Computed values

monoclinic (P21/c) Hf0.5Zr0.5O2 with S on 3.12% of the anion sites, zero pressure, one Hf16Zr16O62S2 SQS; r2SCAN+rVV10 (remark: not checked against measurements); tr(ε_∞)/3 4.99
gaseous Cl2; PBE0-D3(BJ); Cl-Cl distance 1.98 Å
alpha-Al2O3 in R-3c, C on Al's site, charge +2, spin 1/2, about C1 symmetry, nucleus: Al with 6 O at 1.86 to 2.02 Å, 2.02 Å from the atom with the most spin; DD-PBE0 on HSE06 geometries (remark: the isotropic part lacks core polarization); ²⁷Al isotropic hyperfine coupling constant -10.7 MHz; b(²⁷Al) = (A_∥ − A_iso)/2 1.00 MHz
a-InGaO (In:Ga = 3:1), O atom (bonded to 4 In at 2.13 to 2.29 Å), melt-quench model no. 2, without defects; LAK on r2SCAN geometries (remark: such values missed their lab check; a learned potential made the glass); ¹⁷O quadrupolar coupling constant C_Q -2.42 MHz
isolated neutral Na–Mo atom pair, pair energy minus the sum of the isolated-atom energies, lowest state found; scalar-relativistic LDA (remark: not checked against measurements); interatomic potential at 1.8 Å 3.439 eV; interatomic potential at 2 Å 1.272 eV; interatomic potential at 2.2 Å 0.079 eV; interatomic potential at 2.4 Å -0.579 eV; interatomic potential at 2.6 Å -0.908 eV
hcp Ru(10-11) capped with a thin melt-quenched TiN layer, 44 at./nm² overlayer, 2-sample average, termination with as-cut d_12 = 0.34 Å, surface cell A = 105 Å²; LAK + Boltzmann transport (remark: the same calculation in r2SCAN missed its lab check; a learned potential made the layer; so thin a layer can crystallize, which makes the result depend on the cell); drift-momentum loss fraction 1 − p on electron scattering (specular = 0) 0.859; thickness-normalized surface resistivity contribution, Δρ·t per surface, thick film, current-direction average 7.73 μΩ cm nm; resistivity increase due to surface scattering times film thickness, per surface, for thick films carrying current along [1-210] 7.62 μΩ cm nm; resistivity increase due to surface scattering times film thickness, per surface, for thick films carrying current along [10-1-2] 7.83 μΩ cm nm
Au_2/c-TaN(100) (clean surface, distorted cubic substrate), prior to any reaction with the substrate; RPBE (remark: the same calculation in r2SCAN+rVV10 missed its lab check; the heaped form may be barely stable, or a saddle; a soft, vacancy-free slab, unlike the real crystal); energy of the heaped or upright form less the flat-lying form 0.86 eV
Si–O bond cleavage in Si(OH)2F-OSi(OH)3 (a cluster model of SiO2) by aqueous NH2OH attacking through its O atom, 3 extra explicit H2O, [etchant] = 1 M, associative pathway; PBE0-D3(BJ)/SMD//B3LYP-D4 (remark: this method missed its lab check); ΔG of the reactant complex vs. separated reactants (25 °C) -6.3 kJ mol⁻¹; Gibbs free energy of the first transition state (Si-O bond formation) relative to the separated reactants at 25 °C 22.4 kJ mol⁻¹; free-energy difference at 25 °C (first intermediate, an adduct, minus separated reactants) 5.0 kJ mol⁻¹; relative Gibbs energy of the adduct INT2 (25 °C, separated reactants as zero) 68.5 kJ mol⁻¹; Gibbs free energy of TS3 (Si-O bond cleavage) relative to the separated reactants at 25 °C 73.1 kJ mol⁻¹; free energy of the product complex with respect to the isolated reactants at 25 °C 28.0 kJ mol⁻¹
gas-phase ion-pair formation e⁻ + Ta(NtBu)Br2 → Ta(NtBu)Br⁺ + Br⁻ + e⁻; B2GP-PLYP-D3(BJ)//ωB97X-D3(BJ) (remark: not checked against measurements); thermodynamic energy threshold E_thr at 0 K 8.21 eV
CCCC/C54-TiSi2(111) (Si-terminated); optB88-vdW//rev-vdW-DF2 (remark: the same calculation in rev-vdW-DF2 missed its lab check; the surface itself rearranges); ΔE_f [CH4(g)/H2(g) reference] 6.87 eV
β-Si3N4 in P63/m, Ge on Si's site next to a vacancy of N, on the N site with 3 Si neighbours at a mean 1.74 Å, net spin 0 μB at charge +1 and 1 μB at charge 0, in a metastable form at charge 0; HSE06 + one-dimensional multiphonon theory (remark: other routes probably dominate; depends on where the coupling is taken; such values missed their lab check badly, and real capture can be far faster); electron-capture cross section of the +1 charge state at 300 K, direct multiphonon process 9.2e-20 cm²; electron-capture cross section of the +1 charge state at 150 K, direct multiphonon process 6e-20 cm²; electron-capture cross section of the +1 charge state at 450 K, direct multiphonon process 2.1e-19 cm²; electron capture coefficient C_n at 300 K by direct multiphonon capture, initial charge state +1 1.3e-12 cm³/s; activation energy of the electron capture cross-section near 300 K, charge state +1 0.04 eV
InGaZnO4 quenched into the amorphous state at 270 K ps⁻¹, Ga atom (neighbours O at 1.81, 1.87 and 1.89 Å; nearest metal In at 2.93 Å; 2.34 Å from the defect) with the most spin in its sphere at an O vacancy holding one H (charge 0; as H on metal; the missing O was bonded to 1 In, 1 Ga and 2 Zn; nearest metals Zn at 1.7 Å, In at 2.1 Å, Ga at 2.3 Å, Zn at 2.4 Å and In at 3.4 Å); LAK on r2SCAN geometries (remark: a learned potential made the glass; it may ionize in a larger cell; this form is never the stable one in HSE06); spin-up minus spin-down s-electron count in the atomic PAW sphere 0.079 electrons; p spin population ρ_p inside the atom's PAW sphere 0.086 electrons; atomic d spin population ρ_d within the PAW radius 0.013 electrons
bond-switch-generated a-SiO2 of normal density, reaction Si-O + HF → Si-F + H-O of one molecule with one Si-O bond, search over bonds of this kind, lowest result; rev-vdW-DF2 on r2SCAN+rVV10 geometries (remark: barely checked against measurements; the glass is a bond-switching model; probably about 0.2 eV too low, to judge by coupled cluster on molecules; the attacked bond doesn't fully break); energy of the activated complex relative to the free gas and the bare glass 0.19 eV
CH3CHNHCH3 adsorbed on the Ru(10-15) surface; optB88-vdW//rev-vdW-DF2 (remark: the same calculation in rev-vdW-DF2 missed its lab check); formation energy referenced to gas-phase CH4, NH3 and H2 0.86 eV
hydroxylated hexagonal La2O3(0001), with 10.0 OH per nm², reaction aniline → NHPh* + H* (by N-H scission), 1.20 nm² cell; r2SCAN+rVV10 (remark: this method missed its lab check on barriers; includes a rearrangement of the surface; the slab has a lower form; the surface has many forms, and lower ones may exist); activation energy E_a referenced to the adsorbed state 0.36 eV
bare Si(001)-2×1 surface with one Sb atom buried just below the reaction site, reaction AsH3(g) → AsH2* + H* (dissociative adsorption) at the two atoms of one dimer (bare Si and bare Si), 2.36 nm² simulation cell; RPBE//r2SCAN+rVV10 (remark: not checked against measurements; its electronic state is in doubt); adsorption energy prior to reaction, negative for binding -0.40 eV
low-k organosilicate glass (SiCOH) with a 1:3 CH3:Si ratio (Si30C10O55H30 supercell), one triplet O2 molecule, most stable site in a single supercell, center 2.71 Å from the nearest unperturbed host atom, shortest guest–host distance d(O–H) = 2.76 Å, static; r2SCAN+rVV10 (remark: the glass is a bond-switching model; the search can miss sites where the gas takes an electron or reacts); harmonic vibrational frequency of the guest's highest mode with the glass atoms frozen 1640 cm^-1; 2nd highest harmonic frequency of the guest (host atoms fixed) 110 cm^-1; guest harm. vib. freq. (3rd highest, glass fixed) 70 cm^-1; 4th highest guest harmonic frequency in the frozen-host approximation 60 cm^-1; 5th highest guest harmonic frequency in the frozen-host approximation 30 cm^-1
tetragonal (P42/nmc) Hf0.5Zr0.5O2 with Ce on 6.25% of the cation sites, clamped to the polar phase's (111) plane at -2% biaxial strain, in its own lowest orientation, one quasi-random Hf15Zr15Ce2O64 cell; r2SCAN (remark: the same calculation in r2SCAN+rVV10 missed its lab check; the tetragonal cell is distorted, and is tetragonal only on average); direction-averaged clamped-strain static permittivity 26.8; out-of-plane static dielectric constant (constant strain, fourfold axis ~55° from the surface normal) 24.4; lowest principal static κ at fixed strain 17.2; intermediate principal value of the clamped static dielectric tensor 29.2; largest principal static ε_r at constant strain 34.1
interstitial H in a non-crystalline In-Ga-Zn mixed oxide (In:Ga:Zn = 2:3:1 by moles of metal), -1 charge, hydroxyl H on an O linked to Ga at 2.05, 2.09 Å and In at 2.38 Å, next O at 1.94 Å from H; r2SCAN (remark: a learned potential made the glass; this method's wavenumbers just missed their lab check); harmonic ν(O-H) 3650 cm^-1; oxygen–hydrogen bond length 0.969 Å; H Bader charge 0.58 e
ZrO2 (polar orthorhombic, No. 29) doped with Lu and Ta on 12.5% and 12.5% of the cation sites respectively, zero external stress, one special quasi-random Zr24Lu4Ta4O64 cell, domain-wall-free switching with interchange of the spacer and polar layers; r2SCAN (remark: not checked against measurements); energy of the switched state referenced to the as-built state, dopants staying on the same sites -4.6 meV per formula unit; switched charge density along c divided by two (P_s) 51.0 μC/cm²
aqueous C4H7NO4, singlet, closed by a hydrogen bond from an acidic OH to another of its oxygens, protonated at amine N and carboxyl O; ligand, in any protonation state: L-aspartate; B3LYP-D4/C-PCM with 12 explicit outer waters; average number of HBs donated to the outer solvating waters 2.7; average number of hydrogen bonds accepted from outer-sphere water molecules 4.3
the gas-phase dissociation SnS → Sn + S; PBE0-D3(BJ)//ωB97X-D3(BJ) (remark: not checked against measurements; an atom's spin-orbit lowering may be too small); bond strength (BDE, 0 K) 4.81 eV
the reaction Al(CH3CH(CH2)CH3)3Br* → Al(CH3CH(CH2)CH3)2Br* + CH3CH(CH2)CH3* on Al-terminated Al3Ta(110); rev-vdW-DF2 (remark: this method puts whole depositions too far uphill); reaction energy with each species adsorbed separately -0.54 eV
CoAl in Pm-3m, randomly placed Co vacancies, 2.8 per 100 lattice sites, or 6% of the Co sites; PBEsol; root-mean-square displacement of atoms from their ideal lattice positions 0.04 Å; largest principal strain against the perfect crystal at equal volume (in any cell, uncertain by up to 2 points) 0.2 %
C in Fd-3m, Al on C's site next to O on C's site, charge -1, atom: C with 3 C at 1.48 to 1.55 Å and 1 Al at 2.23 Å, 2.2 Å from the defect; r2SCAN ΔSCF (remark: such values missed their lab check); C 1s core-level shift relative to the perfect crystal -3.67 eV; initial-state contribution to the C 1s core-level shift relative to the perfect crystal -3.52 eV; final-state relaxation contribution to the C 1s BE shift from the perfect-lattice value -0.15 eV
hydroxylated monoclinic ZrO2(-111) facet bearing 4.5 bridging OH groups per square nanometer, reaction O-H* + MoOCl4 → O-MoOCl3* + HCl, 1.33 nm² periodic slab model; rev-vdW-DF2//r2SCAN+rVV10 (remark: r2SCAN+rVV10 missed its lab check on barriers; a lower path may exist; includes a rearrangement of the surface); activation energy E_a referenced to the adsorbed state 0.42 eV
MoSi2-type Ti2Pd in I4/mmm, relaxed using the r2SCAN functional; r2SCAN; mean Fermi velocity v_F 4.82 ×10⁵ m/s
HfSiO4 (hafnium silicate) in I4_1/amd, O vacancy (V_O), net magnetization 0 μB (q = +2), 1 μB (q = +1); HSE06 (remark: one charge is never the lowest (negative U); one vibration describes it poorly; such values missed their lab check); S_HR in charge state +2, from the geometry of charge state +1 38; effective vibrational quantum ħΩ at charge +2 along the generalized coordinate Q between charge states +2 and +1 68 meV; S_HR in charge state +1, from the geometry of charge state +2 46; effective vibrational quantum ħΩ at charge +1 along the generalized coordinate Q between charge states +2 and +1 43 meV; PL FWHM (0 K, electron capture, initial charge +2) 0.41 eV; emission FWHM at 0 K for hole capture in charge state +1 0.56 eV
the reaction CH2C* → CHC* + H* on Al-terminated γ-TiAl(110); rev-vdW-DF2; C-H bond length in the transition state (breaking bond) 1.27 Å; abs(ν_imag) at the TS, rigid slab 120 cm^-1; net Bader charge of the adsorbate at the transition state -2.46 e; ZPE difference between transition state and initial state -0.10 eV
bare Si(001)-2×1 surface with one Ge atom buried just below the reaction site, reaction Si2H6(g) → Si2H5* + H* (dissociative adsorption) at the two atoms of one dimer (bare Si and bare Si), 2.36 nm² simulation cell; rev-vdW-DF2//r2SCAN+rVV10 (remark: not checked against measurements); adsorption energy prior to reaction, negative for binding -0.61 eV; overall reaction energy, from the separated reactants to the product -2.32 eV
bond-breaking step that turns adsorbed Al(CH2CHCH2)Cl2 into adsorbed Al(CH2CHCH2)Cl plus chlorine adatom on Al/Ir-terminated IrAl(110); harmonic transition-state theory on optB88-vdW//rev-vdW-DF2 (remark: the same calculation in rev-vdW-DF2 missed its lab check on barriers); log₁₀ of the forward rate constant k_f (s⁻¹) at 200 °C 10.4; log₁₀ of the forward rate constant k_f (s⁻¹) at 300 °C 10.8; log₁₀ of the forward rate constant k_f (s⁻¹) at 400 °C 11.1; log₁₀(k_−1/s⁻¹), reverse step, per site with θ = 1 for each reacting adsorbate, T = 300 °C 11.3; log10 of the reactive sticking coefficient at 300 °C 0.0
self-trapped holes (a peroxide at charge +2) in amorphous In-Zn oxide (In:Zn = 1:5), on atoms within a few Å of an O site at the top of the valence band, originally bonded to Zn at 1.97 Å, Zn at 1.98 Å, Zn at 2.09 Å, In at 2.10 Å; HSE06 (remark: a learned potential made the glass; not checked against measurements, and a related check on crystals missed; one site in one model); (+2/0) CTL below the CBM 1.40 eV; (+2/0) CTL above the VBM 0.72 eV